Computed values

MgIrGa (Pnma) by DFT (PBEsol) -> ΔHf -0.4 eV/atom
SrRh₄Ge₄ (I4/m), spin polarisation off by DFT (r2SCAN) -> ΔHf -0.6 eV/atom